Computed values

Within r2SCAN+rVV10, CaYCuI6 [C2] is found to have a density ρ of 4.28 g cm⁻³ and a cohesive energy Ec of 3.45 eV/atom. GeO2 grown in a hydrogen ambient (10^−1 bar, 800 °C, anion share 1) with Al at a doping level of 10^15.2 cm⁻³ and given a post-growth anneal at 750 °C was studied in VASP (PBEsol) (remark: hydrogen from H2 or its compound with the anion, whichever gives it the lower chemical potential), where its Fermi energy εF at a temperature of 300 K equals 0.263 eV, its EA − EV equals 0.112 eV and its solute supersaturation Δμ equals -1.85 eV. Within DFT-PBE, beta-nickel(II) sulfide (11-20) (without spin polarization) is found to have a specific surface energy of 0.54 J/m². lanthanum zinc titanate [R-3] was studied in DFT-r2SCAN, where its magnetic moment equals 0.00 μ_B/atom. yttrium fluorosulfide (0001) [R-3m] was studied in DFT-r2SCAN, where its specific surface energy equals 0.87 J/m². Within RPBE harmonic vibrations, Rh3Cu/Rh(111), 170 °C is found to have a stretching frequency ν(C–O) for top-site CO of 2021 1/cm. Within HSE06, with the vacuum from r2SCAN+rVV10, the (0001) surface of InSnF3 [R-3] (against: Si) is found to have an IP (HSE06) of 5.24 eV and a HSE06 electron affinity of 2.51 eV. EuSi2F [R-3m] was studied in DFT-r2SCAN (remark: the magnetic order is undecided), where its magnetic moment equals 1.75 μ_B/atom. Within DFT-r2SCAN, Pd6Ge2P [P3] is found to have a computed electronic band gap of 0.00 eV. La2SeBr2 [R-3m] was studied in r2SCAN+rVV10, where its ΔEf equals -2.16 eV/atom. CaPoO3 [Pnma] was studied in DFT-HSE06, where its computed minimum direct band gap equals 1.77 eV. TaTc [Pm-3m] was studied in r2SCAN+rVV10, where its magnetic moment equals 0.00 μ_B/atom. Within r2SCAN+rVV10, CuAlGeSe4 [I-4] is found to have a ΔEf of -0.56 eV/atom. Within Quantum ESPRESSO (PBE, equivalent core), the HO–Si–CH2–Si–CH3 surface dimer under −1% strain is found to have a ΔBE(Si 2p, left atom) of 1.07 eV and a Si 2p CLS (right atom) of 0.65 eV. Within BEEF-vdW, Sc4MgNi2Pd2 [I4/mmm] is found to have a mean atomic volume of 17.8 Å3/atom. Experiment gives BaBrCl (Pnma) a density of 4.5 g/cm³ (Eu-doped). BaBrCl [P4/nmm] was studied in DFT-r2SCAN, where its density ρ equals 3.92 g cm⁻³, its formation energy with respect to competing phases equals 40 meV/atom and its cohesive energy Ec equals 4.30 eV/atom. SrLaNi4 (110) [F-43m] (without spin polarization) was studied in r2SCAN+rVV10, where its specific surface energy equals 1.04 J/m². PbThOS2 [P4/nmm] was studied in r2SCAN+rVV10, where its ΔEf equals -2.27 eV/atom. Ta2VB6 [R-3m] was studied in DFT-r2SCAN, where its mean atomic volume equals 8.8 Å3/atom. Within DFT-PBE, the H2N–Si–Si–H surface dimer is found to have a destabilisation due to strain and steric congestion of 0.06 eV per dimer. Sr8PN3I4 [R-3m] was studied in DFT-r2SCAN, where its ΔEf equals -1.35 eV/atom. Within DFT-r2SCAN, MgNiP [Pnma] is found to have a density ρ of 4.70 g cm⁻³, a formation energy with respect to competing phases of 22 meV/atom, a cohesive energy Ec of 3.90 eV/atom and a density of states at the Fermi level of 0.42 per eV per atom. Th2Co2Bi [Pmmn] was studied in r2SCAN+rVV10, where its mean atomic volume equals 22.9 Å3/atom. Within our DFT code (PBE-D4), zeolitic SiO2 (IZA code LAU) under 3 bar at 216 K (Kr, single gas) is found to have a diffusion barrier of 7.10 RT and a log10 of the Henry's law constant in mmol/(g bar) of 3.30.